With ωB97M-V/SMD//B3LYP-D4, we obtain for the second transition state in the aqueous cleavage of the Si-Si bond of Si(SiH3)F2-SiH3 (a cluster model of silicon) by HO2⁻ (keeping its O-O bond) (3 further explicit waters, etchant at 1 mol/L, associative path; at this point: Si-O forms, Si-Si breaks and H transfer) a Wiberg bond order between the central Si and the leaving Si of 0.10, a q_IAO(central Si) of 1.56 e, an IAO charge on the leaving Si of -0.02 e and a Si-O Wiberg bond order (forming bond) of 0.03.